Simulation summary

Au₂SrBa₄ [Ima2] by DFT (r2SCAN) => worst-axis ρ_0λ 64.8 ×10⁻¹⁶ Ω m², transport spin polarization -15 %
RhNi₃La₂Ge₄ [P-4m2] by DFT (r2SCAN) => worst-axis ρ_0λ 41.1 ×10⁻¹⁶ Ω m², transport spin polarization 6 %
GaRuHf [P-62m] by DFT (r2SCAN) => worst-axis ρ_0λ 52.0 ×10⁻¹⁶ Ω m²
Cu₂Pd₃La₃ [Cmcm] by DFT (r2SCAN) => worst-axis ρ_0λ 44.8 ×10⁻¹⁶ Ω m²
La3Co2In3 [P-62m] by DFT (r2SCAN) => worst-axis ρ_0λ 77.3 ×10⁻¹⁶ Ω m²
Ba3RhC4 [C2/m] by DFT (r2SCAN) => worst-axis ρ_0λ 45.9 ×10⁻¹⁶ Ω m²
Au₄La₃Si₄ [Immm] by DFT (r2SCAN) => worst-axis ρ_0λ 61.7 ×10⁻¹⁶ Ω m²
Sc2AuGa2 [P4/mbm] by DFT (r2SCAN) => worst-axis ρ_0λ 23.6 ×10⁻¹⁶ Ω m²
Pd₅MgSi₂ [Immm] by DFT (r2SCAN) => worst-axis ρ_0λ 23.1 ×10⁻¹⁶ Ω m²
La₃Ba₅Se₈ [R-3m] by r2SCAN+rVV10 => worst-axis ρ_0λ 27.5 ×10⁻¹⁶ Ω m²
In₃Pt₂Pd₇ [Fmmm] by DFT (r2SCAN) => worst-axis ρ_0λ 15.5 ×10⁻¹⁶ Ω m²
LaBa₅Te₆ [C2/m] by r2SCAN+rVV10 => worst-axis ρ_0λ 62.1 ×10⁻¹⁶ Ω m²
Al₂Pd₄HfY [P-6m2] by DFT (r2SCAN) => worst-axis ρ_0λ 20.2 ×10⁻¹⁶ Ω m²
ZnCdPt₂Li₄ [P-4m2] by DFT (r2SCAN) => worst-axis ρ_0λ 13.3 ×10⁻¹⁶ Ω m²
Pd4Zn3In2 [C2/m] by DFT (r2SCAN) => worst-axis ρ_0λ 15.2 ×10⁻¹⁶ Ω m²
Al₃PtLa₂CaGe₂ [Amm2] by DFT (r2SCAN) => worst-axis ρ_0λ 31.2 ×10⁻¹⁶ Ω m²